Task: estimate the DFT-PBE result for Sr2RhSbO6 (P21/c).
Answer: V/N 13.0 Å³ per atom

Task: estimate the DFT (r2SCAN) result for Cs5CoCl4F4 (P4/mmm).
Answer: calculated density 4.19 g/cm³, decomposition energy ΔEd (compound minus competing phases) 2 meV atom⁻¹ and cohesive energy Ec 3.58 eV/atom

Task: estimate the r2SCAN+U+rVV10 result for WCl3 (C2/m).
Answer: calculated density 5.00 g/cm³

Task: estimate the hybrid DFT (HSE06) result for NdSmO3 (Cmc21) (remark: 4f levels left out).
Answer: computed E_gap 4.35 eV

Q: What does r2SCAN+U+rVV10 give for VF2 (vanadium(II) fluoride) (Pbca)?
A: The E_form is -2.95 eV/atom.

Task: estimate the DFT (r2SCAN) result for SrCdGeSe4 (Ama2).
Answer: V/N 28.3 Å³ per atom

Task: estimate the G0W0 with the Bethe-Salpeter equation (from r2SCAN) result for cubic perovskite potassium magnesium chloride (remark: estimated for the indirect exciton, with the direct one at 7.59 eV).
Answer: computed optical energy gap from BSE on top of G0W0 7.14 eV

Q: What does DFT (r2SCAN) give for U5C3S2 (R-3m) (remark: the magnetic order is undecided)?
A: The net magnetic moment μ is 0.00 μB/atom.

Q: What does DFT-PBE give for TbB3O6 (P63) (remark: 4f moments left out)?
A: The net magnetic moment μ is 0.00 μB/atom.

Task: estimate the DFT (r2SCAN) result for Be2SiON2 (Pmc21).
Answer: net magnetic moment μ 0.00 μB/atom

Task: estimate the r2SCAN+U+rVV10 result for Ca2Mn2AsCl5 (P-3m1).
Answer: E_form -1.86 eV/atom

Q: What does DFT (r2SCAN) give for MgCoSi (Imma)?
A: The calculated density is 4.64 g/cm³, the cohesive energy Ec is 3.95 eV/atom and the DOS at EF is 0.377 per eV per atom.